{"compound": "HfZrS3Se", "space_group": "Cm, No. 8", "method": "PET-OMat-S+D3(BJ) (machine-learned potential)", "formation energy [eV/atom]": -1.60}